Compound  Case  Functional  Remark  Isotropic ¹⁷⁷Hf hyperfine coupling a [MHz]  Axial ¹⁷⁷Hf hyperfine coupling b (A∥ = a + 2b) [MHz]
baddeleyite-type HfO₂  La–La complex (La_Hf–La_Hf), charge -1, spin 1/2, about C1 symmetry, nucleus: Hf with 7 O at 2.05 to 2.24 Å, 2.15 Å from the atom with the most spin  DFT-HSE06  this charge is never the stable one; the isotropic part lacks core polarization  -18.4  -0.66